According to HSE06 hybrid DFT, the (110) surface of KNa2P in Fm-3m (7.6 Å film) has a surface energy of 0.5 J/m2. According to r2SCAN+SOC, a Zn substitutional on Al (next to 1 Ni and 7 Ru) in Ru6NiAl7 in R-3 (1 in 14) has a density of electronic states g(E) within roughly 0.4 eV on either side of the Fermi level of 0.676 states/eV per atom. At the HSE06 hybrid DFT level, C14 TaCo2 in P63/mmc shows a density of electronic states g(E) within roughly 0.4 eV on either side of the Fermi level of 0.511 states/eV per atom, a spin polarisation in the vicinity of the Fermi level of -0.54 % and a maximum site-projected spin moment of 2.130 Bohr magnetons. According to HSE06 hybrid DFT, Zr substituting for Cr (12-fold site) in Cr23C6 in Fm-3m (1 in 23) has a density of electronic states g(E) within roughly 0.4 eV on either side of the Fermi level of 0.487 states/eV per atom.